We ran HSE06 ΔSCF on r2SCAN+rVV10 geometries on a surface Mg atom (bonded to 3 F and 3 O; 1.0 Å below the surface's top heavy atom; one of 12 alike) of fluorinated MgO(111), with 13.1 bridging F per nm² (remark: its lab check passed, but had no case like this; its calibration, in a metal, may not carry over) and found that its binding energy E_b of the magnesium 2p3/2 level with respect to the vacuum level on a scale anchored to one measured peak is 56.84 eV.